Compound  Space group  Functional  Spin moment of Ag [μB]
Cs$_{2}$AgF$_{4}$  Cmce  vdW-DF3-opt2  0.42